Computed values

formula, space group, case, functional, remark, result
α-Al2O3, R-3c, "defect pair of a C substitutional on O and a C substitutional on O, charge -2, atom: C with 4 Al at 1.86 to 2.20 Å and 1 C at 1.90 Å, part of the defect", r2SCAN ΔSCF, "such values missed their lab check; less sure, as charge may have moved towards the hole", ΔEB(C 1s) relative to C_Al (q = +1) -12.27 eV; final-state contribution to the C 1s core-level shift relative to C on the Al site in charge state +1 -0.89 eV
amorphous SiO2 with 4.1 OH per nm², -, "C atom (in C2H5S; bonded to 2 H, C and S) of the adsorbed product of the step OH* + EtSH → SEt* + H2O, coverage 0.69 per nm²", HSE06 ΔSCF on r2SCAN+rVV10 geometries, "not checked against measurements; one small patch, and a learned potential made the glass; the surface is metastable, as it has a lower form; the product may have lower forms", "core-level C 1s binding-energy shift (relative to C bonded to 2 H, C and S in gaseous EtSH) -0.33 eV"
monoclinic HfO2, -, "defect pair of a C substitutional on O and a C substitutional on O, charge +2, on the O site with 3 Hf at 2.04 to 2.14 Å, atom: C with 1 C at 1.25 Å and 3 Hf at 2.34 to 2.76 Å, part of the defect", HSE06 ΔSCF on r2SCAN geometries, such values missed their lab check, C 1s core-level shift with respect to the carbon interstitial in the +4 charge state -7.72 eV
4H-SiC, P6_3mc, "F substitutional on C, 4H polytype, charge +3, on the C site with 4 Si at 1.88 to 1.90 Å, atom: C with 4 Si at 1.81 to 1.94 Å, 3.2 Å from the defect", HSE06 ΔSCF on r2SCAN geometries, such values missed their lab check, C 1s XPS chemical shift vs. the equivalent site in the defect-free crystal 1.48 eV; C 1s core-level binding energy shift relative to the average over C sites in the perfect crystal 1.46 eV